First-principles data

the gas-phase dissociative ionization e⁻ + C2HF → CF + CH⁺ + 2 e⁻, parent molecule: fluoroacetylene; ωB97M-V//ωB97X-D3(BJ); thermodynamic threshold (T = 0 K): 18.12 eV
gas-phase dissociative ionization e⁻ + SiMeF3 → SiF3⁺ + CH3 + 2 e⁻; B2GP-PLYP-D3(BJ)//ωB97X-D3(BJ) (remark: not checked against measurements); thermodynamic threshold (T = 0 K): 13.38 eV
gas-phase dissociative electron attachment e⁻ + Ru(acac)2(CO) → Ru(acac)2⁻ + CO, acac: acetylacetonato; B2GP-PLYP-D3(BJ)//ωB97X-D3(BJ) (remark: not checked against measurements); thermodynamic threshold (T = 0 K): 0.66 eV
dissociative electron ionization of gaseous (CF$_{3}$)$_{2}$CHOH to OH, rearranged CF$_{3}$CHCF$_{3}$⁺ and 2e⁻, parent molecule: hexafluoroisopropanol; CCSD(T)//ωB97X-D3(BJ); thermodynamic threshold (T = 0 K): 13.48 eV
gas-phase dissociative electron attachment e⁻ + c-C2H4O → C2H3O (SMILES [CH]1CO1) + H⁻, parent molecule: ethylene oxide; ωB97M-V//ωB97X-D3(BJ) (remark: not checked against measurements); thermodynamic threshold (T = 0 K): 3.65 eV
dissociative electron attachment to gas-phase SO$_{2}$F yielding F⁻ and SO$_{2}$; CCSD(T)//ωB97X-D3(BJ) (remark: not checked against measurements); thermodynamic threshold (T = 0 K): -1.64 eV
the gas-phase dissociative electron attachment e⁻ + AlH2(NH3) → AlH2⁻ + NH3; B2GP-PLYP-D3(BJ)//ωB97X-D3(BJ) (remark: not checked against measurements); thermodynamic threshold (T = 0 K): 0.02 eV
dissociative electron attachment to gas-phase CF$_{3}$CH$_{2}$OH yielding H⁻ and CF$_{3}$CHOH, parent molecule: 2,2,2-trifluoroethanol; CCSD(T)//ωB97X-D3(BJ) (remark: not checked against measurements); thermodynamic threshold (T = 0 K): 3.39 eV
the gas-phase dissociative ionization e⁻ + TaCl4(NSi2H6) → TaCl3(NSi2H6) + Cl⁺ + 2 e⁻; ωB97M-V//ωB97X-D3(BJ) (remark: not checked against measurements); thermodynamic threshold (T = 0 K): 16.81 eV
gas-phase dissociative electron attachment e⁻ + FeCp(CO) → FeCp⁻ + CO; r²SCAN-D4//ωB97X-D3(BJ) (remark: not checked against measurements); thermodynamic threshold (T = 0 K): 1.48 eV
gas-phase dissociative ionization e⁻ + AlCl(NMe2)2 → Al(NMe2)2 + Cl⁺ + 2 e⁻; ωB97M-V//ωB97X-D3(BJ) (remark: not checked against measurements); thermodynamic threshold (T = 0 K): 18.36 eV
the gas-phase ion-pair formation e⁻ + SiMe2(nBu) → SiMe2⁻ + nBu⁺ (rearranged) + e⁻; CCSD(T)//ωB97X-D3(BJ) (remark: not checked against measurements); thermodynamic threshold (T = 0 K): 9.21 eV